DFT results

crystal  case  functional  remark  result
subsurface interstitial N under the Mo(111) surface  1.9 N atoms/nm², most stable site up to 2.15 Å deep  BEEF-vdW on rescaled rev-vdW-DF2 geometries  the same calculation in rev-vdW-DF2 missed its lab check on pure metals  absorption energy (N taken from gaseous NH3 minus 3/2 H2, negative if exothermic) 1.28 eV; energy relative to N on the surface 1.80 eV
gas-phase reaction Zn(NMe2)2 → ZnH(NMe2) + MeN=CH2  -  ωB97M-V//PBE0-D3(BJ)  not checked against measurements  activation enthalpy at 298 K (one step) 177.0 kJ/mol; Gibbs energy of activation at 298 K and 1 bar (one step) 175 kJ/mol; Gibbs energy of activation at 500 K and 1 bar (one step) 173 kJ/mol; Gibbs energy of activation at 700 K and 1 bar (one step) 171 kJ/mol
SrTiO3 (perovskite, 4 f.u. cell, 1 Zr in place of Ti)  (111) film at -2% biaxial strain, space group P1, pseudocubic axes a ≤ b ≤ c, single domain at 0 K and fixed strain  DFT (PBEsol)  the same calculation in r2SCAN+rVV10 missed its lab check; a very soft mode makes the permittivity uncertain normal to the film; for one orientation of the dopants; the cell is polar, so this may be a frozen ferroelectric's response; omits the quantum motion that keeps real SrTiO3 non-polar  lowest principal static permittivity 54.1; middle principal static permittivity 189; highest principal static permittivity 472
N migration (inward) at NiSi2(111) (Si termination)  2.0 N/nm², most stable site at depth ≤ 2.58 Å → most stable site at 2.58–5.16 Å depth  r²SCAN+rVV10 + harmonic transition-state theory on rescaled rev-vdW-DF2 geometries and vibrations  not checked against measurements; a whole plane shifted sideways, so it may depend on the slab's size  log10 of the rate constant in s⁻¹ (200 °C) 5.2; log10 of the rate constant in s⁻¹ (300 °C) 6.6; log10 of the rate constant in s⁻¹ (400 °C) 7.6
Al–I bond cleavage in Al(CH3CH(CH2)CH3)I* to give Al(CH3CH(CH2)CH3)* and I* on Al-terminated Al3Ti(110)  -  harmonic transition-state theory on r²SCAN+rVV10//rev-vdW-DF2  the same calculation in rev-vdW-DF2 missed its lab check on barriers  log10 of the forward rate constant in s⁻¹ (200 °C) 11.1; log10 of the forward rate constant in s⁻¹ (300 °C) 11.3; log10 of the forward rate constant in s⁻¹ (400 °C) 11.4; log10 of the backward rate constant in s⁻¹ (300 °C, per site at unit coverages) 12.1
pristine iridium (111) substrate  Si atom (bonded to 2 H and 2 I) of intact adsorbed SiH2I2, surface coverage 0.98 nm⁻²  r²SCAN ΔSCF on r²SCAN+rVV10 geometries  not checked against measurements; at best metastable, as a reacted form is lower  core-level Si 2p3/2 binding-energy shift (relative to Si bonded to 2 H and 2 I in gaseous SiH2I2, after adding the adsorbate-free surface's work function) -1.46 eV; initial-state part of the Si 2p3/2 shift (relative to Si bonded to 2 H and 2 I in gaseous SiH2I2, after adding the adsorbate-free surface's work function) 1.37 eV; final-state (screening) part of the Si 2p3/2 shift (relative to Si bonded to 2 H and 2 I in gaseous SiH2I2, after adding the adsorbate-free surface's work function) -2.83 eV
Cr adatom on a free-standing 1H-NbS2 monolayer with a V_S2 column vacancy (top and bottom S of the same column missing)  -  rev-vdW-DF2  not checked against measurements  barrier to pass through the sheet from where it lands 1.76 eV
clean TiN (100) facet  bis(cyclopentadienyl)dihydridomolybdenum adsorbed on a full inhibitor layer of acetic acid (bound by AcOH → C2H3O2* + ½ H2; 5.6 per nm²), less one molecule per cell,, in-plane cell area 1.78 nm²  optB88-vdW//r²SCAN+rVV10  not checked against measurements  molecular adsorption energy (negative if bound) -1.31 eV
gaseous Ta(NtBu)(NMe2)2  name: (tert-butylimido)bis(dimethylamido)tantalum  ωB97M-V//ωB97X-D3(BJ)  -  change in the cation's energy on relaxing from the neutral's geometry -0.51 eV; change in the anion's energy on relaxing from the neutral's geometry -0.01 eV
pristine tungsten (110) substrate  surface W atom (bonded to 10 W, and to Si of the adsorbate; level with the adsorbate-free surface's top heavy atom) beside reacted Si2Cl6 (split into ClSi (on W), Cl2Si (on W) and 3 × Cl (on W)), surface coverage 0.88 nm⁻²  PBEsol ΔSCF on r²SCAN+rVV10 geometries  its lab check passed, but had no case like this; other products may be lower  core-level W 4f7/2 binding energy (from the Fermi level, calibrated to one measured line) 31.09 eV; core-level W 4f7/2 binding-energy shift (relative to the substrate's own line) -0.30 eV
silanol-terminated SiO2 (α-cristobalite, (101) face) with 4.9 single ≡Si–OH sites per nm²  O atom (in C3H8AlO2; bonded to H and Al) of the adsorbed product of the step O-AlMe(OiPr)* + H2O → O-Al(OH)(OiPr)* + CH4 (earlier: AlMe2(OiPr) monomer binds at O-H and loses Me as CH4), surface coverage 0.61 nm⁻²  HSE06 ΔSCF on r²SCAN+rVV10 geometries  not checked against measurements; the product may have lower forms  core-level O 1s binding-energy shift (relative to O bonded to 2 H in gaseous H2O) -2.66 eV
aqueous equilibrium [Ti(H2O)7]⁴⁺ ⇌ [Ti(OH)(H2O)5]³⁺ + H2O + H⁺  -  r²SCAN-D4/SMD//B3LYP-D4 with 12 explicit outer waters  the same calculation in ωB97M-V/SMD missed its lab check; the method's mean absolute error on like measurements is 2.6 log units  pKa at 25 °C -14.1